Computed values

| compound | symmetry | functional | V/N [Å3/atom] |
|---|---|---|---|
| Ru2NbIn | Fm-3m | r2SCAN meta-GGA | 15.9 |